harmonic transition-state theory on rev-vdW-DF2 run on loss of one H atom from adsorbed CH2CHCHCHCHCHCC to the Cu(111) surface, leaving CHCHCHCHCHCHCC* and H* (remark: this method missed its lab check on barriers) finished: log10 of the forward rate constant in s⁻¹ (200 °C) = -0.3, log10 of the forward rate constant in s⁻¹ (300 °C) = 2.0, log10 of the forward rate constant in s⁻¹ (400 °C) = 3.6, log10 of the backward rate constant in s⁻¹ (300 °C, per site at unit coverages) = 7.0
harmonic transition-state theory on r2SCAN+rVV10//rev-vdW-DF2 run on the reaction SiI* → I* + Si* on Si-terminated ZrSi2(021) (axes c < a < b) (remark: the same calculation in rev-vdW-DF2 missed its lab check on barriers) finished: log10 of the forward rate constant in s⁻¹ (200 °C) = 7.1, log10 of the forward rate constant in s⁻¹ (300 °C) = 8.1, log10 of the forward rate constant in s⁻¹ (400 °C) = 8.7, log10 of the backward rate constant in s⁻¹ (300 °C, per site at unit coverages) = 2.8
harmonic transition-state theory on rev-vdW-DF2 run on elementary step *Ti(NH3)Cl2 → *Ti(HCl)(NH2)Cl on the N/Ti-terminated (100) surface of TiN (remark: this method missed its lab check on barriers) finished: log10 of the forward rate constant in s⁻¹ (200 °C) = -2.7, log10 of the forward rate constant in s⁻¹ (300 °C) = 0.1, log10 of the forward rate constant in s⁻¹ (400 °C) = 2.1, log10 of the backward rate constant in s⁻¹ (300 °C) = 12.0
harmonic transition-state theory on RPBE//rev-vdW-DF2 run on elementary step SiCl3I* + * → SiCl3* + I* on NbSi2(10-12) with Si termination (remark: the reactant is unbound in this method, so this means little) finished: log10 of the forward rate constant in s⁻¹ (200 °C) = 9.1, log10 of the forward rate constant in s⁻¹ (300 °C) = 9.7, log10 of the forward rate constant in s⁻¹ (400 °C) = 10.2
harmonic transition-state theory on RPBE//rev-vdW-DF2 run on reaction CO* → C* + O* on Ru/Si-terminated CsCl-type RuSi(110) (remark: a much lower path may exist) finished: log10 of the forward rate constant in s⁻¹ (200 °C) = -22.9, log10 of the forward rate constant in s⁻¹ (300 °C) = -16.8, log10 of the forward rate constant in s⁻¹ (400 °C) = -12.5, log10 of the backward rate constant in s⁻¹ (300 °C, per site at unit coverages) = -1.0, log10 of the reaction probability per collision from the gas (300 °C) = -20.8
harmonic transition-state theory on rev-vdW-DF2 run on loss of one O atom from adsorbed COOH to the Mo(110) surface, leaving COH* and O* (remark: this method missed its lab check on barriers) finished: log10 of the forward rate constant in s⁻¹ (200 °C) = 10.2, log10 of the forward rate constant in s⁻¹ (300 °C) = 10.8, log10 of the forward rate constant in s⁻¹ (400 °C) = 11.1, log10 of the backward rate constant in s⁻¹ (300 °C, per site at unit coverages) = -2.7
harmonic transition-state theory on rev-vdW-DF2 run on the reaction Ta(N(CH3)2)* → Ta(CH3NCH2)* + H* on Al-terminated Al3Ta(110) (remark: this method missed its lab check on barriers; the barrier may be too low, as DFT didn't follow the whole path) finished: log10 of the forward rate constant in s⁻¹ (200 °C) = 8.7, log10 of the forward rate constant in s⁻¹ (300 °C) = 9.1, log10 of the forward rate constant in s⁻¹ (400 °C) = 9.5, log10 of the backward rate constant in s⁻¹ (300 °C, per site at unit coverages) = 11.4
harmonic transition-state theory on RPBE//rev-vdW-DF2 run on hydrogen transfer from adsorbed Ta(NH2)F4 to the N-terminated ε-TaN(10-11) surface to form adsorbed Ta(NH)F4 finished: log10 of the forward rate constant in s⁻¹ (200 °C) = -5.3, log10 of the forward rate constant in s⁻¹ (300 °C) = -2.1, log10 of the forward rate constant in s⁻¹ (400 °C) = 0.1, log10 of the backward rate constant in s⁻¹ (300 °C, per site at unit coverages) = -9.1
harmonic transition-state theory on r2SCAN+rVV10//rev-vdW-DF2 run on reaction SiH3SiHSiH3* → SiH3SiH* + SiH3* on Mo/Si-terminated tetragonal MoSi2(110) (remark: the same calculation in rev-vdW-DF2 missed its lab check on barriers; an adsorbate has partly split) finished: log10 of the forward rate constant in s⁻¹ (200 °C) = 8.2, log10 of the forward rate constant in s⁻¹ (300 °C) = 9.0, log10 of the forward rate constant in s⁻¹ (400 °C) = 9.6
harmonic transition-state theory on RPBE//rev-vdW-DF2 run on the reaction hfac* + O* → CF3C(O)CC(CF3)O* + OH* on Rh(211), hfac: hexafluoroacetylacetonate (remark: the barrier may be too low, as DFT didn't follow the whole path) finished: log10 of the forward rate constant in s⁻¹ (200 °C, per site at unit coverages) = 5.1, log10 of the forward rate constant in s⁻¹ (300 °C, per site at unit coverages) = 6.6, log10 of the forward rate constant in s⁻¹ (400 °C, per site at unit coverages) = 7.7, log10 of the backward rate constant in s⁻¹ (300 °C, per site at unit coverages) = 10.0
harmonic transition-state theory on RPBE//rev-vdW-DF2 run on the reaction CH3C(C)CHC(CH)CH3* + O* → CH3C(C)CHC(C)CH3* + OH* on Ru(0001) finished: log10 of the forward rate constant in s⁻¹ (200 °C, per site at unit coverages) = -0.3, log10 of the forward rate constant in s⁻¹ (300 °C, per site at unit coverages) = 2.1, log10 of the forward rate constant in s⁻¹ (400 °C, per site at unit coverages) = 3.8, log10 of the backward rate constant in s⁻¹ (300 °C, per site at unit coverages) = 3.9
harmonic transition-state theory on RPBE//rev-vdW-DF2 run on *C2H4 → *CH2CH + *H on the Al/Rh-terminated RhAl(110) facet finished: log10 of the forward rate constant in s⁻¹ (200 °C) = 4.7, log10 of the forward rate constant in s⁻¹ (300 °C) = 6.1, log10 of the forward rate constant in s⁻¹ (400 °C) = 7.0, log10 of the backward rate constant in s⁻¹ (300 °C, per site at unit coverages) = 9.0, log10 of the reaction probability per collision from the gas (300 °C) = -6.6